First-principles data

Co1 Si1 (space group P213), S interstitial defect (S_i), minimum-energy position, for H2S decomposing to dissolved S and free H2 / r2SCAN+rVV10 on rescaled r2SCAN geometries (remark: not checked against measurements; the small cell strains the interstitial, raising its energy) / dissolution energy neglecting zero-point vibrations 7.13 eV / E_sol incl. r2SCAN ZPE 7.08 eV